Simulation summary

According to DFT (r2SCAN), hexagonal Hf3Fe3Ga2Si (space group P-62m) has a crystallographic density D_x of 10.41 g/cc, an energy relative to competing phases of 47 meV/atom, a cohesive energy (E_coh) of 5.28 eV per atom and a DOS at the Fermi level of 0.55 per eV per atom.